Computed values

HSE06 run on alpha-quartz O2Si (#154), P–O complex (P_{Si}–O_{i}), net spin 1 μB at charge 0 and 0 μB at charge -1, in a metastable form at charge 0 finished: mass-weighted displacement ΔQ between the charge states (0/-1) = 3.77 amu^½ Å, largest displacement of an atom between the charge states (0/-1) = 0.33 Å
DD-r²SCAN run on 3C-CSi, W-for-Si substitution (WSi), net spin 1 μB at charge +1 and 2 μB at charge 0 finished: mass-weighted displacement ΔQ between the charge states (+1/0) = 0.58 amu^½ Å, largest displacement of an atom between the charge states (+1/0) = 0.05 Å
HSE06 run on interstitial H near the interface of HfO2 on Si(001), 0.1 Å into the amorphous HfO2 from interface 2, the lower (001) face of Si against HfO2, bonded to 1 O at charge +1, bonded to 1 H at charge -1 (remark: one site in one model; a metastable level; its rebonding leaves an atom further out short of a bond; the defect moves or rebonds away from this site; its depth differs with its charge; this method missed its lab check; includes rebonding) finished: mass-weighted displacement ΔQ between the charge states (0/-1) = 10.0 amu^½ Å
HSE06 run on monoclinic O2Zr, Ir-for-Zr substitution (IrZr), net spin 3 μB at charge +2 and 2 μB at charge +1 (remark: the spin is unsure) finished: mass-weighted displacement ΔQ between the charge states (+2/+1) = 1.68 amu^½ Å, largest displacement of an atom between the charge states (+2/+1) = 0.16 Å
HSE06 run on MgO (Fm-3m), C on O's site, net spin 0 μB at charge +6 and 1 μB at charge +5 (remark: it has rearranged away from the named sites; one charge is never the lowest (negative U); an unsure charge correction) finished: mass-weighted displacement ΔQ between the charge states (+6/+5) = 1.92 amu^½ Å, largest displacement of an atom between the charge states (+6/+5) = 0.21 Å
DD-r²SCAN run on cubic In2O3, Ga–vacancy complex (GaIn–VIn), on the In site with 6 O neighbours at a mean 2.19 Å and the In site with 6 O neighbours at a mean 2.19 Å, net spin 2 μB at charge +1 and 1 μB at charge 0 (remark: the same atoms are lower as another defect) finished: mass-weighted displacement ΔQ between the charge states (+1/0) = 3.03 amu^½ Å, largest displacement of an atom between the charge states (+1/0) = 0.17 Å
HSE06 run on C-for-Si substitution in the near-interface region of SiO2 on polar-oriented 4H-SiC, 0.9 Å into the amorphous SiO2 from interface 2, the C face, (000-1), of 4H-SiC against SiO2, at a site bonded to 1 C + 3 O (remark: one site in one model; one charge is only metastable; this method missed its lab check; includes rebonding) finished: mass-weighted displacement ΔQ between the charge states (0/-2) = 7.1 amu^½ Å
HSE06 run on corundum (Al2O3), Si-for-Al substitution (SiAl), net spin 1 μB at charge 0 and 0 μB at charge -1, in a metastable form at charge 0 (remark: it has rearranged away from the named sites; one charge is never the lowest (negative U)) finished: mass-weighted displacement ΔQ between the charge states (0/-1) = 1.85 amu^½ Å, largest displacement of an atom between the charge states (0/-1) = 0.17 Å
r2SCAN run on rutile (O2Ti), Ti monovacancy (VTi), net spin 1 μB at charge -1 and 0 μB at charge -2, in a metastable form at charge -2 (remark: one charge is never the lowest (negative U); depends on the cell's size) finished: mass-weighted displacement ΔQ between the charge states (-1/-2) = 2.91 amu^½ Å, largest displacement of an atom between the charge states (-1/-2) = 0.20 Å
r2SCAN run on monoclinic HfO2 (#14), La–Cu complex (La_{Hf}–Cu_{i}), net spin 0 μB at charge 0 and 1 μB at charge -1, in a metastable form at charge 0 (remark: one charge is never the lowest (negative U)) finished: mass-weighted displacement ΔQ between the charge states (0/-1) = 2.80 amu^½ Å, largest displacement of an atom between the charge states (0/-1) = 0.21 Å
DD-r²SCAN run on wurtzite AlN (#186), O-for-N substitution (ON), net spin 1 μB at charge 0 and 0 μB at charge -1 (remark: one charge is never the lowest (negative U)) finished: mass-weighted displacement ΔQ between the charge states (0/-1) = 3.93 amu^½ Å, largest displacement of an atom between the charge states (0/-1) = 0.76 Å
HSE06 run on O interstitial near the amorphous HfO2/amorphous In3GaZn2O8 interface, 4.3 Å into the amorphous In3GaZn2O8 from interface 2, bonded to 1 In + 2 O at charge +2, bonded to 3 In + 1 Zn at charge -2 (remark: one site in one model; a metastable level; not converged with the cell's size; its depth differs with its charge; this method missed its lab check; includes rebonding) finished: mass-weighted displacement ΔQ between the charge states (+2/+1) = 12.4 amu^½ Å
HSE06+D3(BJ) run on S_O substitutional defect near the interface of amorphous Al2O3 on 1L MoS2, 6.6 Å into the amorphous Al2O3 from interface 1, at a site bonded to 3 Al (remark: one site in one model; a metastable level; includes a wider rearrangement of the stack; this method missed its lab check; includes rebonding) finished: mass-weighted displacement ΔQ between the charge states (+2/+1) = 20.3 amu^½ Å
r2SCAN run on zinc-blende GaP (F-43m), Nb on Ga's site, net spin 2 μB at charge 0 and 1 μB at charge -1 (remark: the spin is unsure) finished: mass-weighted displacement ΔQ between the charge states (0/-1) = 0.93 amu^½ Å, largest displacement of an atom between the charge states (0/-1) = 0.05 Å
r2SCAN run on diamond cubic Si (Fd-3m), Bi on Si's site next to C on Si's site, net spin 1 μB at charge 0 and 0 μB at charge -1 finished: mass-weighted displacement ΔQ between the charge states (0/-1) = 1.21 amu^½ Å, largest displacement of an atom between the charge states (0/-1) = 0.21 Å
HSE06 run on monoclinic Ga2O3, S–H complex (S_{O}–H_{i}), on the O site with 3 Ga neighbours at a mean 1.91 Å, net spin 1 μB at charge +2 and 0 μB at charge +1 (remark: one charge is never the lowest (negative U); the pair isn't bound at some charges) finished: mass-weighted displacement ΔQ between the charge states (+2/+1) = 2.58 amu^½ Å, largest displacement of an atom between the charge states (+2/+1) = 0.21 Å